{"formula": "Hf3CBi2", "sg": "Immm", "xc": "r2SCAN+rVV10", "stiffness matrix element C11 [GPa]": 204, "stiffness matrix element C12 [GPa]": 61.0, "stiffness matrix element C13 [GPa]": 14.5, "stiffness matrix element C22 [GPa]": 233, "stiffness matrix element C23 [GPa]": 23.0, "stiffness matrix element C33 [GPa]": 49.5}